Cu₂SrSiSe₄ in P3₁21, trigonal; r²SCAN+rVV10; volumetric mass density 5.06 g/cm^3; energy above the lowest-energy combination of other phases 11 meV per atom; cohesive energy (E_coh) 4.10 eV atom⁻¹
PdZrLi in P4/nmm, tetragonal; BEEF-vdW; volumetric mass density 6.34 g/cm^3; DOS at EF 0.46 per eV per atom
calcium thioaluminate in Fddd, orthorhombic; r2SCAN meta-GGA; volumetric mass density 2.41 g/cm^3; energy above the lowest-energy combination of other phases -47 meV per atom; cohesive energy (E_coh) 4.65 eV atom⁻¹
WHf₂Te₂ in I4/mmm, tetragonal; r²SCAN+rVV10; volumetric mass density 11.42 g/cm^3; cohesive energy (E_coh) 5.88 eV atom⁻¹; DOS at EF 0.453 per eV per atom
Au₄PtPd₄Hf in Cmmm, orthorhombic; r2SCAN meta-GGA; volumetric mass density 16.11 g/cm^3; energy above the lowest-energy combination of other phases 15 meV per atom; cohesive energy (E_coh) 4.67 eV atom⁻¹; DOS at EF 0.26 per eV per atom
Al₃CoZr₂ in R3̄m, rhombohedral; r2SCAN meta-GGA; volumetric mass density 5.34 g/cm^3; energy above the lowest-energy combination of other phases 16 meV per atom; cohesive energy (E_coh) 5.03 eV atom⁻¹; DOS at EF 0.54 per eV per atom
GdY7Si8O28 in P1; PBE0; volumetric mass density 4.24 g/cm^3; energy above the lowest-energy combination of other phases 10 meV per atom
Ni₂Te₃ in R3̄c, rhombohedral; r2SCAN meta-GGA; volumetric mass density 7.70 g/cm^3; energy above the lowest-energy combination of other phases 56 meV per atom; cohesive energy (E_coh) 3.39 eV atom⁻¹; DOS at EF 0.56 per eV per atom [expt.: NiTe1.5 (alloy): density 7.87 g/cm³ (powder, X-ray density)]
Ga₄Ru₄Sc in I4mm, tetragonal; r2SCAN meta-GGA; volumetric mass density 9.37 g/cm^3; cohesive energy (E_coh) 4.92 eV atom⁻¹; DOS at EF 0.528 per eV per atom
VTi₈B₁₈ in R3̄m, rhombohedral; r2SCAN meta-GGA; volumetric mass density 4.59 g/cm^3; energy above the lowest-energy combination of other phases 3 meV per atom; cohesive energy (E_coh) 6.76 eV atom⁻¹; DOS at EF 0.19 per eV per atom
KTi4O3N2 in P-6m2; r²SCAN+rVV10; volumetric mass density 4.83 g/cm^3; cohesive energy (E_coh) 6.32 eV atom⁻¹; DOS at EF 0.335 per eV per atom
TlPaHf23Si7O64 in P1; r2SCAN meta-GGA; volumetric mass density 9.24 g/cm^3; energy above the lowest-energy combination of other phases 76 meV per atom; cohesive energy (E_coh) 7.36 eV atom⁻¹